Calculated properties

ordered Ga<sub>0.5</sub>In<sub>0.5</sub>As<sub>0.5</sub>Sb<sub>0.5</sub> in R3m, #160, (11-20)-oriented surface, t<sub>film</sub> = 4.4 Å | DFT-PBE | VBM depth below vacuum: 5.04 eV
HfZrTiS6 in R3, sheet, 2 layers | DFT (LDA) | VBM depth below vacuum: 6.28 eV
Al<sub>2</sub>NP in P3m1, #156, (11-20)-oriented surface, t<sub>film</sub> = 7.0 Å | DFT (LDA) | VBM depth below vacuum: 5.40 eV
PtSSe in C2/m, #12, sheet, 1 layer thick | DFT (LDA) | VBM depth below vacuum: 6.08 eV
aurivilliusite (Hg<sub>2</sub>OI), sheet, 1 layer thick | PBE+D3(BJ) (remark: doubtful: the cell's symmetry or starting geometry may have kept it from a lower structure) | VBM depth below vacuum: 5.51 eV
ordered Si<sub>0.5</sub>Ge<sub>0.5</sub> in Pmma, #51, (001)-oriented surface, 16.8-Å-thick slab passivated with hydrogen | DFT-PBEsol | VBM depth below vacuum: 4.61 eV
MgZrN<sub>2</sub> in R-3m, #166, (11-20)-oriented surface, t<sub>film</sub> = 4.8 Å | r²SCAN+rVV10 | VBM depth below vacuum: 3.55 eV
w-AlN, (11-20)-oriented surface, t<sub>film</sub> = 6.3 Å | DFT-PBEsol | VBM depth below vacuum: 5.90 eV [measured: AlN (P63mc): ionisation energy 9.5 eV (air-exposed epitaxial film, unchanged after sputter and anneal, synchrotron ARUPS)]